With rMS-RPBEl, we obtain for the (100) face of Mo2RhNi [I4/mmm] (t_film = 5.6 Å) (remark: doubtful: it includes the strain energy of another functional's geometry) a surface energy γ of 2.93 J/m2.
With LDA, we obtain for the (100) face of Ti2NiAs [P21/m] (t_film = 9.3 Å) (remark: doubtful: it includes the strain energy of another functional's geometry) a surface energy γ of 1.96 J/m2.
With PBEsol, we obtain for the (110) surface of Ru4CuAl5 [P4/m] (9.3 Å film) a surface energy γ of 3.20 J/m2.
Calculations on the (010) face of Y6RuRh5 [Cmmm] (t_film = 21.5 Å) with HSE06 (remark: doubtful: it includes the strain energy of another functional's geometry) yield a surface energy γ of 1.44 J/m2.
With r2SCAN+SOC, we obtain for the (110) face of Ta2W [Cmcm] (t_film = 9.4 Å) (remark: doubtful: it includes the strain energy of another functional's geometry) a surface energy γ of 3.35 J/m2.
Calculations on the (11-20) face of KMg2Cd2As3 [R-3m] (t_film = 6.6 Å) with PET-MAD-S 1.6 (machine-learned potential) yield a surface energy γ of 0.60 J/m2.
Calculations on the (001) surface of Mg2YGa4 [C2/c] (8.7 Å film) with LDA (remark: doubtful: it includes the strain energy of another functional's geometry) yield a surface energy γ of 1.04 J/m2.
With PET-OMat-S (machine-learned potential), we obtain for the (010) face of Sn5HgSe6 [C2/m] (t_film = 18.8 Å) a surface energy γ of 0.26 J/m2.
With r²SCAN, we obtain for the (010) face of Co3PdNi6 [P21/m] (t_film = 3.5 Å) a surface energy γ of 2.31 J/m2.
Calculations on the (0001) face of Mg3YZn3 [P63/m] (t_film = 6.8 Å) with r²SCAN yield a surface energy γ of 1.03 J/m2.
With HSE06, we obtain for the (110) surface of Co4NiIn5 [P4/mmm] (4.4 Å film) (remark: doubtful: it includes the strain energy of another functional's geometry) a surface energy γ of 0.53 J/m2.
Calculations on the (110) face of Pd2ZnIn [Fm-3m] (t_film = 11.1 Å) with r2SCAN+D3(BJ) yield a surface energy γ of 1.45 J/m2.
With optB86b-vdW, we obtain for the (10-11) face of MnSn [P6/mmm] (t_film = 7.4 Å) (remark: doubtful: it includes the strain energy of another functional's geometry) a surface energy γ of 1.74 J/m2.
With PBEsol, we obtain for the (110) face of Pt5Cu [P4/mmm] (t_film = 3.9 Å) a surface energy γ of 2.24 J/m2.
Calculations on the (110) face of Cu2CdSiS2Se2 [Fmm2] (t_film = 5.5 Å) with HISS (remark: doubtful: it includes the strain energy of another functional's geometry) yield a surface energy γ of 0.45 J/m2.
Calculations on the (11-20) face of LuSF [R-3m] (t_film = 3.9 Å) with HSE06 yield a surface energy γ of 0.48 J/m2.
Calculations on the (10-10) surface of ScCuIn [P-62m] (19.0 Å film) with r2SCAN+SOC (remark: doubtful: it includes the strain energy of another functional's geometry) yield a surface energy γ of 1.55 J/m2.
With MACE-MPA-0 (machine-learned potential), we obtain for the (010) surface of Al2Ge2O7 [P21/c] (14.4 Å film) a surface energy γ of 0.99 J/m2.
Calculations on the (10-10) face of ZrPtSi [P-62m] (t_film = 15.1 Å) with r2SCAN+D3(BJ) (remark: doubtful: it includes the strain energy of another functional's geometry) yield a surface energy γ of 2.56 J/m2.
Calculations on the (110) face of NiAu2 [I4/mmm] (t_film = 8.0 Å) with HSE06 (remark: doubtful: it includes the strain energy of another functional's geometry) yield a surface energy γ of 1.30 J/m2.
With LDA, we obtain for the (001) surface of Y2Al3Si2 [C2/m] (6.4 Å film) (remark: doubtful: it includes the strain energy of another functional's geometry) a surface energy γ of 1.56 J/m2.
Calculations on the (11-20) surface of V2GaC [R-3m] (8.7 Å film) with BLYP (remark: doubtful: it includes the strain energy of another functional's geometry) yield a surface energy γ of 2.01 J/m2.
With PBEsol, we obtain for the (001) face of ScZnIn2 [Cmcm] (t_film = 5.0 Å) a surface energy γ of 0.83 J/m2.
With r²SCAN, we obtain for the (100) surface of PuCu2Si2 [I4/mmm] (5.9 Å film) (remark: not the ground state) a surface energy γ of 1.70 J/m2.
Calculations on the (001) surface of Fe6Co [I4/mmm] (9.8 Å film) with EAM (force field) yield a surface energy γ of 1.67 J/m2.
Calculations on the (0001) face of Pt2AuAg3 [P-3m1] (t_film = 14.1 Å) with r²SCAN yield a surface energy γ of 1.04 J/m2.
Calculations on the (101) face of SrNi4In2 [I4/mcm] (t_film = 13.8 Å) with BEEF-vdW (remark: doubtful: it includes the strain energy of another functional's geometry) yield a surface energy γ of 1.03 J/m2.
With r²SCAN, we obtain for the (10-10) surface of Ru5Rh [R32] (8.1 Å film) a surface energy γ of 3.50 J/m2.
Calculations on the (11-20) face of PdNi6 [R-3m] (t_film = 5.0 Å) with LDA (remark: doubtful: it includes the strain energy of another functional's geometry) yield a surface energy γ of 2.91 J/m2.
Calculations on the (100) surface of MgZrTiO5 [C2/m] (10.0 Å film) with SevenNet-l3i5 (machine-learned potential) yield a surface energy γ of 1.17 J/m2.
With r2SCAN+SOC, we obtain for the (100) face of LaPtGa3 [I4mm] (t_film = 4.3 Å) (remark: doubtful: it includes the strain energy of another functional's geometry) a surface energy γ of 1.23 J/m2.
Calculations on the (110) face of NbNi4Al5 [P4/mmm] (t_film = 8.1 Å) with PBEsol yield a surface energy γ of 1.90 J/m2.